KPO2F2 (potassium difluorophosphate) [Pnma], (001)-oriented surface, terminated by 2 F, with K beneath, from the bulk band edges
functional: r2SCAN
valence band maximum below the vacuum level: 7.5 eV

Ca3(BO3)2 [R-3c], Be on B's site
functional: r2SCAN with HSE06 band edges
remark: further charges may be stable
PL band width W(300 K) for electron capture by the 0 state: 0.80 eV

La2MgMnO6 [R-3], neutral La vacancy, La-rich
functional: r2SCAN+U
change in total magnetization: 1 Bohr magnetons

MnPdGe [P-62m], (10-10) surface, ending in Mn over Ge
functional: r2SCAN
displacement of surface manganese atoms away from the middle of the slab: -0.24 Å